DFT results

According to rVV10, Pb₂PtS₆ (C2/m) has a GH of 18.38 GPa, a Young's modulus E in the Hill approximation of 48.64 GPa and a ν_VRH of 0.323.